[DFT-LDA] Si₃CGe₂ (P3m1, no. 156): near-Fermi-level density of states (DOS, window half-width ≈ 0.2 eV) = 0.139 states/eV per atom
[r2SCAN meta-GGA] CaCuP (P6₃/mmc, no. 194): atomic volume = 18 Å3/atom
[r2SCAN meta-GGA] Cr₃TaCN₃ (P3m1, no. 156), boron dopant on a carbon site, on 1 of 4 sublattice sites: near-Fermi-level density of states (DOS, window half-width ≈ 0.4 eV) = 0.485 states/eV per atom
[GGA-PBEsol] AuCuSn₂ (P6̄m2, no. 187): near-Fermi-level density of states (DOS, window half-width ≈ 0.2 eV) = 0.340 states/eV per atom, arithmetic mean of the Voigt and Reuss shear moduli = 30.26 GPa, Young's modulus E in the Hill approximation = 81.82 GPa, elastic modulus C11 = 121.5 GPa, elastic modulus C12 = 88.54 GPa, elastic modulus C13 = 60.13 GPa
[GGA-PBEsol] (010) W₃Ge₂Si₄ surface (C2/m, no. 12), 6.9 Å thick layer: mean distance to the closest neighbouring atom = 2.533 Å, z_max − z_min of the slab's atomic positions = 4.887 Å, closest atom–atom distance = 2.487 Å
[GGA-PBEsol] ordered Sn₀.₂₅Si₀.₂₅Ge₀.₅ (R3m, no. 160): unit cell dimension a = 4.120 Å, lattice parameter c = 20.27 Å
[PET-OMat-S (machine-learned potential)] SnGeSi14 (Cm): atomic volume = 21 Å3/atom
[GGA-PBE] Ag (silver) (Fm3̄m, no. 225), neutral monovacancy, supercell size: 27 atoms (remark: doubtful): near-Fermi-level density of states (DOS, window half-width ≈ 0.4 eV) = 0.271 states/eV per atom
[r2SCAN meta-GGA] (101) γ-TiCu surface, 11.1 Å thick layer: electron work function = 4.4 eV
[DFT-LDA] MoSeTe (R3m), sheet, 1 layer (remark: doubtful): electron affinity (EA) = 3.6 eV
[GGA-PBE] Hg₃Zn₃TeS₂Se₃ (P31m, no. 157): E_f = -0.4 eV/atom
[PBE+D3(BJ)] W₃MoSSe₇ (P3m1, no. 156), bismuth dopant on a tungsten site (site 3 of 3), on 1 of 9 sublattice sites: substitutional energy = 4.8 eV
[HSE06@PBE] AlN (aluminum nitride), (001) thin film, thickness of about 8 Å, with substitution of the outermost Al by In: calculated direct gap E_g,dir = 2.615 eV
[PBE+D3(BJ)] Hf₂ZrS₂Se₄ (Cm, no. 8): average interlayer spacing = 5.974 Å
[rev-vdW-DF2] rhombohedral bismuth telluride (R3̄m, no. 166), freestanding sheet, layer number N = 1: electron effective mass = 0.09 mₑ
[HSE06@PBE] GaCl2 (Pnna): calculated band-gap energy = 4.6 eV